{"formula": "YSF", "sg": "Pnma, #62", "case": "-1% isotropic strain within the (001) plane", "xc": "PBEsol", "low-frequency dielectric constant": 11.7}
{"formula": "Sn3CSi", "sg": "R3m, #160", "xc": "HSE06", "volume per atom [A^3/atom]": 23.3}
{"formula": "TaRuNiCu", "sg": "Pmmm, #47", "case": "-1.6% isotropic strain within the (001) plane", "xc": "LDA", "volume per atom [A^3/atom]": 12.5}
{"formula": "Cs3RbBr4", "sg": "Cmmm", "xc": "PET-OMAD-S+D3(BJ) (machine-learned potential)", "lowest optical phonon frequency at Γ (imaginary shown as negative) [cm-1]": 19.83}
{"formula": "IrGaGe", "sg": "F-43m, #216", "case": "using the CoGaGe cell parameters", "xc": "vdW-DF3-opt2", "lowest optical phonon frequency at Γ (imaginary shown as negative) [cm-1]": 237.1}
{"formula": "Zr2C", "sg": "P-3m1, #164", "xc": "HSEsol", "theoretical band gap [eV]": 0.00}
{"formula": "NbGe", "sg": "P63/mmc", "xc": "PBEsol", "density of states within about 0.2 eV of the Fermi energy [states/eV per atom]": 0.905, "average Fermi velocity [10⁵ m/s]": 4.476, "ħω_p (directional average) [eV]": 5.796, "ab-plane unscreened plasma frequency [eV]": 5.305, "c-axis unscreened plasma energy [eV]": 6.670, "direction-averaged ρλ [10⁻¹⁶ Ω m²]": 7.667}
{"formula": "In4PAsSb2", "sg": "R3m", "xc": "PET-OMat-S+D3(BJ) (machine-learned potential)", "elastic stiffness coefficient c44 [GPa]": 17.34, "Poisson's ratio from the Hill-averaged bulk and shear moduli": 0.314, "theoretical Vickers hardness (Hv, empirical model) [GPa]": 3.040, "polycrystalline longitudinal sound velocity [km/s]": 3.701, "transverse wave speed cT in a polycrystalline solid [km/s]": 1.927, "Debye temperature ΘD from the average sound velocity [K]": 204.4}
{"formula": "WSSe", "sg": "R3m, #160", "case": "+1% isotropic strain within the (0001) plane", "xc": "r²SCAN+D3(BJ)", "lowest optical phonon frequency at Γ (imaginary shown as negative) [cm-1]": 204.0}
{"formula": "Ba3CaTe4", "sg": "Cmmm, #65", "case": "-1% isotropic strain within the (001) plane", "xc": "r2SCAN", "strain energy per atom [meV atom⁻¹]": 1.628, "mean in-plane stress (negative in compression) [GPa]": -0.643}
{"formula": "TlNaTeBr4Cl2", "sg": "C2", "case": "on the lattice of KNaTeBr4Cl2", "xc": "PBEsol", "theoretical smallest direct gap [eV]": 2.329}
{"formula": "orthorhombic ZnGeN2", "case": "+0.75% isotropic strain within the (001) plane", "xc": "r2SCAN", "strain energy per atom [meV atom⁻¹]": 1.618, "mean in-plane stress (negative in compression) [GPa]": 3.009}
{"formula": "hcp Ag", "sg": "P63/mmc, #194", "case": "-2% isotropic strain within the (11-20) plane", "xc": "WC", "theoretical band gap [eV]": 0.00, "experiment": "unstrained Ag (phase not stated): band gap = 0 eV (a metal, no gap)"}
{"formula": "Rb6Au2IBr3", "sg": "C2", "case": "on the lattice of Cs6Au2IBr3", "xc": "r2SCAN", "low-frequency dielectric constant": 7.8}
{"formula": "ZnZr3N4", "sg": "I4/mmm, #139", "xc": "MACE-MPA-0 (machine-learned potential)", "volume per atom [A^3/atom]": 11.7}
{"formula": "Ga", "sg": "Cmcm, #63", "case": "under 12 GPa", "xc": "mTASK", "remark": "doubtful", "average Fermi velocity [10⁵ m/s]": 17.42}
{"formula": "TiRuCN", "sg": "P-3m1, #164", "xc": "HSE06", "theoretical band gap [eV]": 0.00}
{"formula": "HfTiP", "sg": "P-62m, #189", "xc": "PET-MAD-S 1.6 (machine-learned potential)", "bulk modulus K [GPa]": 141}
{"formula": "MgLuCu2", "sg": "Fm-3m, #225", "xc": "LDA", "theoretical band gap [eV]": 0.00}
{"formula": "Mg2HfZrN4", "sg": "P2/m, #10", "case": "+3.6% isotropic strain within the (010) plane", "xc": "DSH", "theoretical band gap [eV]": 2.14}
{"formula": "CdCu2GeTeSe3", "sg": "Cm", "case": "on the lattice of MgCu2GeTeSe3", "xc": "PET-OMat-S+D3(BJ) (machine-learned potential)", "lowest optical phonon frequency at Γ (imaginary shown as negative) [cm-1]": 26.49}
{"formula": "TiCu2Al", "sg": "P4mm, #99", "xc": "PBEsol", "remark": "without LO-TO splitting", "ω_max(Γ) [cm-1]": 312}
{"formula": "MgPbSe2", "sg": "P-3m1, #164", "xc": "PBEsol", "remark": "doubtful", "ε∞ (isotropic average)": 11.73, "mean long-wavelength refractive index": 3.424}
{"formula": "Hf2SSe2Te", "sg": "P3m1", "xc": "rVV10", "elastic stiffness coefficient c33 [GPa]": 42.46, "elastic stiffness coefficient c44 [GPa]": 10.57, "Poisson's ratio from the Hill-averaged bulk and shear moduli": 0.242}